Simulation summary

At the DFT-r2SCAN level, the (100) surface of In4GaSb5 in Imm2 (9.1 Å film) shows an electron affinity of 3.85 eV.
According to optB88-vdW, a (001)-oriented surface of Y2O3 in P-421c (8.8 Å film) (remark: doubtful: it includes the strain energy of another functional's geometry) has a surface energy of 1.48 J/m². As measured, Y2O3 (cubic, Ia-3) has a mean surface energy of 1.66 J/m² (surface enthalpy).
According to DFT (LDA), the (010) surface of GaB2N2As in Cm (9.1 Å film) (remark: doubtful: the cells may differ in a second way, such as a distortion that only some of them made, so their differences needn't come from the stated change) has an ionization potential of 5.33 eV.
At the PET-OMAD-S+D3(BJ) (machine-learned potential) level, Ga4ScAlAs6 in Cm shows a volume of 22.9 Å³ per atom.
According to revPBE, the neutral O vacancy (V_O) (site 2 of 3) in Ti3Se2O4 in C2 (27-atom cell, from the pure elements) (remark: doubtful: it includes the strain energy of another functional's geometry) has a formation energy of 5.91 eV.
According to DFT-r2SCAN, ordered Sn0.75Ge0.25 in Cc has a density of 6.110 g/cm³, a mean distance to the nearest neighbour of 2.671 Å, a lattice constant a of 10.82 Å, a lattice constant b of 7.768 Å, a lattice constant c of 7.723 Å and a β of the conventional cell of 134.1 °.
At the DFT-PBEsol level, CoWMo2Si8 in Immm shows a bulk modulus of 212 GPa.
According to DFT-PBEsol, N incorporated on the O sublattice (N_O) (6-fold site) in ordered SrHf0.5Ti0.5O3 in I4/m (16.7% N) has a lattice constant a of 5.608 Å, a lattice constant c of 8.177 Å, a mean distance from the doped site to its 2 nearest neighbours of 2.059 Å and a change in volume per atom of 1.952 %.